{"compound": "Ni at the fcc Cu Σ13 (510)[001] symmetric tilt boundary", "system": "solute at the most compressed Cu site of the GB, 1 atom per 0.98 nm²", "method": "r2SCAN", "remark": "this method missed its lab check", "dopant or impurity segregation energy, bulk Cu substitutional site as zero (negative if trapped) [eV]": 0.04}
{"compound": "rhenium at the coincidence-lattice interface of copper (111) with the tantalum-terminated (0001) face of WC-type TaN", "system": "A = 0.66 nm² per solute, coincidence lattice of 4:3 surface meshes, azimuthal rotation 30°, TaN strained by -0.6% and -0.6%", "method": "PBEsol", "remark": "not checked against measurements; an idealized interface, with no sites tried inside the TaN", "segregation energy at the most stable site, relative to a substitutional site in bulk Cu (negative = favorable segregation) [eV]": -1.28}
{"compound": "Ga at the coincidence interface of Cu(111) with O-terminated α-quartz SiO2(0001)", "system": "substituting on the most open Cu site, one solute atom per 0.66 nm², matched at 4:1 surface cells, rotated by 0°, SiO2 strained by 2.8% and 2.8%", "method": "r2SCAN", "remark": "not checked against measurements; an idealized interface, with no sites tried inside the SiO2", "dopant or impurity segregation energy, bulk Cu substitutional site as zero (negative if trapped) [eV]": -0.53}
{"compound": "Cu(111)/bcc Ta(110) CSL heterointerface containing Re", "system": "one solute per 0.78 nm² of interface, lattice-matched at 14:10 surface cells with a 10.2° twist, mismatch strain of 3.1% and -2.7% taken up by Ta", "method": "r2SCAN", "remark": "not checked against measurements; an idealized interface, with no sites tried inside the Ta", "segregation energy at the most stable site, relative to a substitutional site in bulk Cu (negative = favorable segregation) [eV]": -1.48}
{"compound": "Bi at the coincidence interface of Cu(111) with cubic (3C) SiC(111) terminated by Si", "system": "A = 0.72 nm² per solute, coincidence lattice of 13:9 surface meshes, azimuthal rotation 13.9°, SiC strained by -1.4% and -1.4%", "method": "r2SCAN", "remark": "not checked against measurements; an idealized interface, with no sites tried inside the SiC", "segregation energy at the most stable site, relative to a substitutional site in bulk Cu (negative = favorable segregation) [eV]": -0.65}
{"compound": "Cr impurity at the coincidence interface of (111)-oriented Cu and (0001)-oriented Ru", "system": "one solute per 0.72 nm² of interface, lattice-matched at 13:12 surface cells with a 16.1° twist, mismatch strain of -2.7% and -2.7% taken up by Ru", "method": "r2SCAN", "remark": "not checked against measurements; an idealized interface, with no sites tried inside the Ru", "segregation energy at the most stable site, relative to a substitutional site in bulk Cu (negative = favorable segregation) [eV]": -0.30}
{"compound": "tungsten at the coincidence-lattice interface of copper (111) with the titanium-terminated (111) face of TiN", "system": "solute replacing the most open Cu atom, one per 0.66 nm², 4:3 surface-cell coincidence, 30° rotation, strain on TiN -2.4% and -2.4%", "method": "r2SCAN", "remark": "not checked against measurements; an idealized interface, with no sites tried inside the TiN", "dopant or impurity segregation energy, bulk Cu substitutional site as zero (negative if trapped) [eV]": -0.94}
{"compound": "Pt at the coincidence-type interphase boundary between (111)-oriented Cu and (0001)-oriented, Ta-terminated trigonal Ta2N", "system": "solute replacing the most open Cu atom, one per 0.72 nm², 13:9 surface-cell coincidence, 13.9° rotation, strain on Ta2N -1.2% and -1.2%", "method": "r2SCAN", "remark": "not checked against measurements; an idealized interface, with no sites tried inside the Ta2N", "dopant or impurity segregation energy, bulk Cu substitutional site as zero (negative if trapped) [eV]": -0.21}
{"compound": "Be at the coincidence interface of Cu(111) with β-Si3N4(0001)", "system": "one solute atom per 0.50 nm², matched at 9:1 surface cells, rotated by 0°, Si3N4 strained by -0.3% and -0.3%", "method": "PBEsol", "remark": "not checked against measurements; an idealized interface, with no sites tried inside the Si3N4", "segregation energy at the most stable site, relative to a substitutional site in bulk Cu (negative = favorable segregation) [eV]": -0.50}
{"compound": "Co impurity at the coincidence interface of (111)-oriented Cu and (110)-oriented Mo", "system": "one solute per 1.11 nm² of interface, lattice-matched at 10:8 surface cells with a 5.3° twist, mismatch strain of 0.3% and -1.7% taken up by Mo", "method": "PBEsol", "remark": "not checked against measurements; an idealized interface, with no sites tried inside the Mo", "segregation energy at the most stable site, relative to a substitutional site in bulk Cu (negative = favorable segregation) [eV]": -0.37}
{"compound": "Pd impurity at the coincidence interface of (111)-oriented Cu and (0001)-oriented Ti", "system": "solute on the most open Cu site, interfacial coverage 1 atom / 0.66 nm², surface cells matched 4:3, rotation 30°, Ti strained -0.6% and -0.6%", "method": "r2SCAN", "remark": "not checked against measurements; an idealized interface, with no sites tried inside the Ti", "dopant or impurity segregation energy, bulk Cu substitutional site as zero (negative if trapped) [eV]": -0.37}
{"compound": "interfacial Pd in the Cu(111)/two-layer graphene coincidence supercell", "system": "interfacial area of 0.66 nm² per solute, 12:13 surface-cell matching, rotated 16.1°, strains of -1.5% and -1.5% applied to the graphene", "method": "rev-vdW-DF2", "remark": "not checked against measurements; an idealized interface, with no sites tried inside the graphene", "segregation energy at the most stable site, relative to a substitutional site in bulk Cu (negative = favorable segregation) [eV]": -0.13}
{"compound": "Zr at the coincidence interface of Cu(111) with Al-terminated α-Al2O3(0001)", "system": "one solute atom per 0.72 nm², matched at 13:4 surface cells, rotated by 13.9°, Al2O3 strained by -4.2% and -4.2%", "method": "PBEsol", "remark": "not checked against measurements; an idealized interface, with no sites tried inside the Al2O3; the cell's two interfaces act on each other across the thin layer", "segregation energy at the most stable site, relative to a substitutional site in bulk Cu (negative = favorable segregation) [eV]": -2.48}